First-principles data

According to r²SCAN+rVV10, the reaction O-H* + SiH2Me2 → O-SiHMe2* + H2 (first ligand exchange) on amorphous SiO2 with 4.1 OH per nm² (1.45 nm² cell) (remark: one patch of a glass that a learned potential made) has a H-H distance at the transition state (a bond that the reaction forms) of 1.03 Å, a saddle-point distance R(Si···O) of the bond formed in the reaction of 1.87 Å, a saddle-point distance R(H···O) of the bond formed in the reaction of 1.48 Å, a O-H distance at the transition state (a bond that the reaction breaks, shorter of two) of 1.04 Å, a O-H distance at the transition state (a bond that the reaction breaks, longer of two) of 1.18 Å and a saddle-point distance R(Si···H) of the bond broken in the reaction of 1.72 Å.

At the LAK on r²SCAN geometries level, an O atom (bonded to 4 In at 2.09 to 2.45 Å) in low-density amorphous structure of InGaZnO4 at 5.53 grams per cubic centimetre (sample 2, generated by quenching, no defect introduced) (remark: such values missed their lab check; a learned potential made the glass) shows a NQCC C_Q for ¹⁷O of -2.81 MHz.